DFT results

At the r2SCAN+rVV10 level, the etch step (*Si)2(*SiH)SnF + HF(g) → (*Si)2SnF2 + *SiH2 (HF breaking the Sn-Si dimer bond; Sn in place of the reacting Si atom) on Si(100)-(2×1), with one H on each dimer atom (1.18 nm² cell) (remark: its k-points omit Γ, so the gap may be too wide) shows a vacuum-referenced highest occupied eigenvalue of the slab prior to the step of -5.59 eV and a slab LUMO energy vs. vacuum before the reaction step of -3.97 eV.
At the r2SCAN+rVV10 level, a full inhibitor layer of acetylacetone (enol) (bound by Hacac + OH* → C5H7O2* + H2O) on m-ZrO2(-111) hydroxylated with 4.5 bridging OH nm⁻² (A = 1.33 nm², θ = 3.0 molecules nm⁻²) shows an absolute energy of the slab's highest occupied level (vs. vacuum) of -4.96 eV and an energy of the slab's lowest empty electronic level with the vacuum level at zero of -1.75 eV.
According to r2SCAN+rVV10, the clean p(2×2)-reconstructed Ge(100) surface with asymmetric (buckled) dimers after uptake of 1.6 F atoms/nm² (lateral cell area of 1.28 nm²) (remark: this method missed its lab check on level shifts) has an E_HOMO of the slab (vs. vacuum level) of -5.55 eV and a lowest empty electronic level of the slab, measured from vacuum of -5.05 eV.
At the HSE06//r2SCAN+rVV10 level, amorphous HfO2 with an initial OH coverage of 6.7 nm⁻², after substitution of 1.7 OH/nm² by Cl (lateral cell area of 1.20 nm²) (remark: a rebuilt layer, which a real surface needn't reach; one patch of a glass that a learned potential made) shows an E_HOMO of the slab (vs. vacuum level) of -7.06 eV and a lowest empty electronic level of the slab, measured from vacuum of -1.62 eV.
At the r2SCAN+rVV10 level, the etch step (*N)SiF3 + H2(g) → *NH + SiHF3(g) (H2 breaking the last Si-N back bond; once the site has reacted with 2 HF; the site also has a dative bond) on β-Si3N4(0001) with 6.0 NH2 and 6.0 NH per nm² (1.50 nm² cell) (remark: the reference surface relaxed to a lower form) shows a highest occupied energy level of the slab relative to vacuum after the reaction step and removal of any gaseous product of -4.27 eV, a vacuum-referenced energy of the slab's lowest unoccupied state after reaction and desorption of any volatile product of -0.55 eV and a dipole moment change Δμ_z per cell (z pointing out of the surface, after minus before the step, any volatile product removed) of 0.58 e Å.
At the r2SCAN+rVV10 level, the etch step (*O)3SiF + CF2(g) → (*O)2SiF-CF2-*O (CF2 inserting into the Si-O back bond) on α-cristobalite SiO2(101) with 4.9 F per nm² (1.63 nm² cell) shows a vacuum-referenced highest occupied eigenvalue of the slab prior to the step of -9.39 eV, a slab LUMO energy vs. vacuum before the reaction step of -2.32 eV and a Δμ_⊥ per cell (initial surface → TS, outward positive) of 0.14 e Å.
At the HSE06//r2SCAN+rVV10 level, monolayer MoS2, after adsorbing 11.5 H per nm² (1.40 nm² cell) (remark: a rebuilt layer, which a real surface needn't reach) shows an E_HOMO of the slab (vs. vacuum level) of -4.83 eV and a lowest empty electronic level of the slab, measured from vacuum of -4.02 eV.
At the r2SCAN+rVV10 level, a neutral Si atom on Al's site in bare AlN(11-20) (periodic cell with a 1.07 nm² cross section) (remark: its k-points omit Γ, so the gap may be too wide; the reference has a trapped carrier, so it depends on that one's depth) shows a highest occupied level of the slab (with Si in the top atomic layer, relative to vacuum) of -4.21 eV, a lowest unoccupied level of the slab (with Si in the top atomic layer, relative to vacuum) of -2.24 eV, a highest occupied level of the slab (with Si in the second atomic layer, relative to vacuum) of -3.36 eV and a lowest unoccupied level of the slab (with Si in the second atomic layer, relative to vacuum) of -2.43 eV.
According to r2SCAN+rVV10, the reaction MoCl5 → MoCl4* + Cl* (dissociative adsorption) on monolayer h-BN (1.35 nm² cell) has a position of the slab's highest filled level on the vacuum scale prior to the reaction step of -6.42 eV and an energy of the slab's lowest unoccupied state relative to the vacuum level before reaction of -0.82 eV.
According to r2SCAN+rVV10, the etch step HF(g) → F (on 3 Y) + H (on 1 O) (HF splitting its H-F bond, starting over Y and O) on fluorinated bixbyite Y2O3(111) slab with a bridging F surface density of 3.1 nm⁻² (periodic slab with a lateral area of 1.94 nm²) has a vacuum-referenced highest occupied eigenvalue of the slab prior to the step of -6.08 eV, a slab LUMO energy vs. vacuum before the reaction step of -1.84 eV and a change in outward dipole moment per cell from the initial surface to the adsorbed products of -0.03 e Å.
At the r2SCAN+rVV10 level, a neutral Ge atom on Si's site in H-terminated 4H-SiC(11-20) (periodic cell with a 1.07 nm² cross section) (remark: its k-points omit Γ, so the gap may be too wide) shows a highest occupied level of the slab (with Ge in the top atomic layer, relative to vacuum) of -5.42 eV, a lowest unoccupied level of the slab (with Ge in the top atomic layer, relative to vacuum) of -1.88 eV, a highest occupied level of the slab (with Ge in the second atomic layer, relative to vacuum) of -5.44 eV and a lowest unoccupied level of the slab (with Ge in the second atomic layer, relative to vacuum) of -1.90 eV.
According to r2SCAN+rVV10, the etch step PF3(g) → F (on 2 Mg) + PF2 (on 2 Mg and 1 O) (PF3 breaking its P-F bond) on bare MgO(100) (1.41 nm² cell) has a vacuum-referenced highest occupied eigenvalue of the slab prior to the step of -5.47 eV and a slab LUMO energy vs. vacuum before the reaction step of -1.40 eV.
At the r2SCAN+rVV10 level, the etch step HBr(g) → Br (on 1 Zn) + H (on 1 O) (HBr splitting its H-Br bond, starting over Zn and O) on adsorbate-free wurtzite-type ZnO(10-10) (periodic slab with a lateral area of 1.34 nm²) shows a vacuum-referenced highest occupied eigenvalue of the slab prior to the step of -5.91 eV, a slab LUMO energy vs. vacuum before the reaction step of -4.68 eV and a change in outward dipole moment per cell from the initial surface to the adsorbed products of -0.40 e Å.
According to r2SCAN+rVV10, an inhibitor layer of (dimethylamino)trimethylsilane (bound by SiMe3(NMe2) + H* → SiC3H9* + C2H7N) on amorphous TiO2 with 4.1 OH per nm² (1.46 nm² cell, 0.7 molecules per nm²) (remark: one patch of a glass that a learned potential made) has an absolute energy of the slab's highest occupied level (vs. vacuum) of -7.31 eV and an energy of the slab's lowest empty electronic level with the vacuum level at zero of -4.43 eV.
According to r2SCAN+rVV10, hydroxylated rutile SnO2(110), with 4.7 terminal OH and 4.7 bridging OH per nm² (lateral cell area: 1.29 nm²) (remark: sensitive to the slab's thickness) has an absolute energy of the slab's highest occupied level (vs. vacuum) of -7.49 eV and an energy of the slab's lowest empty electronic level with the vacuum level at zero of -5.20 eV.
According to r2SCAN+rVV10, Si0.5Ge0.5(100)-(2×1), with one H on each dimer atom, after adsorbing 1.6 HCl per nm² (1.23 nm² cell) (remark: a rebuilt layer, which a real surface needn't reach; one random arrangement of the alloy; this method missed its lab check on level shifts) has an E_HOMO of the slab (vs. vacuum level) of -5.39 eV and a lowest empty electronic level of the slab, measured from vacuum of -3.91 eV.
At the r2SCAN+rVV10 level, a neutral Sn atom on Si's site in Si(001)-(2×1):H (periodic cell with a 2.36 nm² cross section) (remark: its k-points omit Γ, so the gap may be too wide) shows a highest occupied level of the slab (with Sn in the sixth atomic layer, relative to vacuum) of -5.01 eV, a lowest unoccupied level of the slab (with Sn in the sixth atomic layer, relative to vacuum) of -3.66 eV, a highest occupied level of the slab (with Sn in the ninth atomic layer, relative to vacuum) of -5.01 eV and a lowest unoccupied level of the slab (with Sn in the ninth atomic layer, relative to vacuum) of -3.66 eV.
According to HSE06-D3(BJ)//r2SCAN+rVV10, a MgF2(110) slab (lateral cell area of 1.58 nm²) has an E_HOMO of the slab (vs. vacuum level) of -10.33 eV and a lowest empty electronic level of the slab, measured from vacuum of -2.20 eV.
According to r2SCAN+rVV10, the etch step HF(g) → F (on 1 In) + H (on 1 As) (HF splitting its H-F bond, starting over In and As) on bare In0.5Ga0.5As(110) (1.46 nm² cell) (remark: its k-points omit Γ, so the gap may be too wide; the alloy is an ordered stand-in) has a vacuum-referenced highest occupied eigenvalue of the slab prior to the step of -5.39 eV and a slab LUMO energy vs. vacuum before the reaction step of -3.75 eV.
At the r2SCAN+rVV10 level, H-adsorbed diamond(100) (θ = 4.0 H/nm², clean starting surface: 2×1, symmetric dimers) (lateral cell area of 1.01 nm²) (remark: r2SCAN+rVV10's magnetism here may be an artefact; this method missed its lab check on level shifts) shows an E_HOMO of the slab (vs. vacuum level) of -5.41 eV and a lowest empty electronic level of the slab, measured from vacuum of -3.54 eV.
At the r2SCAN+rVV10 level, an inhibitor layer of butylphosphonic acid (bound by BuPO3H2 + OH* → PC4H10O3* + H2O) on native oxide of tungsten, modeled as amorphous WO3 with 4.1 OH per nm² (A = 1.46 nm², θ = 0.7 molecules nm⁻²) (remark: one patch of a glass that a learned potential made) shows an absolute energy of the slab's highest occupied level (vs. vacuum) of -7.84 eV and an energy of the slab's lowest empty electronic level with the vacuum level at zero of -5.03 eV.
At the r2SCAN+rVV10 level, GaAs (110) surface, bare before adsorption, with 1.5 × 10¹⁴ Cl atoms/cm² adsorbed (lateral cell area of 1.35 nm²) (remark: this method missed its lab check on level shifts) shows an E_HOMO of the slab (vs. vacuum level) of -5.59 eV and a lowest empty electronic level of the slab, measured from vacuum of -4.43 eV.
According to r2SCAN+rVV10, an inhibitor layer of trimethoxy(propyl)silane (bound by Si(nPr)(OMe)3 → SiC5H13O2* + CH3O*) on amorphous MoO3 with 4.1 OH per nm² (a model of molybdenum's native oxide) (1.46 nm² cell, 0.7 molecules per nm²) (remark: one patch of a glass that a learned potential made; the reference surface relaxed to a lower form) has an absolute energy of the slab's highest occupied level (vs. vacuum) of -7.11 eV and an energy of the slab's lowest empty electronic level with the vacuum level at zero of -5.36 eV.
According to r2SCAN+rVV10, the etch step CH2F2(g) → CH2 (on 1 N) + 2 F (each on 1 Al) (CH2F2 breaking its C-F bond) on pristine AlN(10-10) (periodic slab with a lateral area of 0.93 nm²) has a vacuum-referenced highest occupied eigenvalue of the slab prior to the step of -5.85 eV, a slab LUMO energy vs. vacuum before the reaction step of -2.73 eV and a Δμ_⊥ per cell (initial surface → TS, outward positive) of 0.18 e Å.